zinc-blende ZnS in F-43m, -1% biaxial strain parallel to (001) | GGA-PBEsol (remark: doubtful) | average in-plane stress (σ$_{xx}$ + σ$_{yy}$)/2 (tensile > 0) -1.162 GPa
wurtzite zinc telluride in P6$_3$mc, -3.6% biaxial strain parallel to (0001) | AM05 (remark: doubtful) | average in-plane stress (σ$_{xx}$ + σ$_{yy}$)/2 (tensile > 0) -4.053 GPa
B2 MgAg in Pm-3m, +4.5% biaxial strain parallel to (001) | r2SCAN meta-GGA (remark: doubtful: the k-mesh, or the interpolation on it, may be too coarse) | average in-plane stress (σ$_{xx}$ + σ$_{yy}$)/2 (tensile > 0) 3.711 GPa
tetragonal PbTiO3 in P4mm, +2.4% biaxial strain in the (001) plane | GGA-PBEsol (remark: doubtful) | average in-plane stress (σ$_{xx}$ + σ$_{yy}$)/2 (tensile > 0) 4.126 GPa
LaAlGe (lanthanum aluminum germanide) in I4$_1$md, +3.6% biaxial strain parallel to (001) | GGA-PBEsol | average in-plane stress (σ$_{xx}$ + σ$_{yy}$)/2 (tensile > 0) 3.979 GPa
wurtzite gallium nitride, +1.5% equibiaxial strain in (0001), other strain components zero | GGA-PBEsol (remark: doubtful) | average in-plane stress (σ$_{xx}$ + σ$_{yy}$)/2 (tensile > 0) 6.384 GPa
cubic gallium arsenide, +3% biaxial strain parallel to (001) | GGA-PBEsol (remark: doubtful) | average in-plane stress (σ$_{xx}$ + σ$_{yy}$)/2 (tensile > 0) 2.966 GPa
ordered Ga$_{0.5}$Al$_{0.5}$P in P-4m2, -1% biaxial strain parallel to (001) | GGA-PBEsol (remark: doubtful) | average in-plane stress (σ$_{xx}$ + σ$_{yy}$)/2 (tensile > 0) -1.518 GPa
rhombohedral perovskite potassium niobate, -1.5% biaxial strain parallel to (0001) | RPBE | average in-plane stress (σ$_{xx}$ + σ$_{yy}$)/2 (tensile > 0) -3.358 GPa
CsCl-type MgPd in Pm-3m, +1% biaxial strain in the (001) plane | r2SCAN meta-GGA | average in-plane stress (σ$_{xx}$ + σ$_{yy}$)/2 (tensile > 0) -1.555 GPa
delafossite CuGaO2 in R-3m, +2% biaxial strain in the (0001) plane, other dimensions held | DFT-LDA (remark: doubtful) | average in-plane stress (σ$_{xx}$ + σ$_{yy}$)/2 (tensile > 0) 6.400 GPa
NaPF$_6$ (sodium hexafluorophosphate) in Fm-3m, +4.5% biaxial strain parallel to (001) | GGA-PBEsol | average in-plane stress (σ$_{xx}$ + σ$_{yy}$)/2 (tensile > 0) 1.700 GPa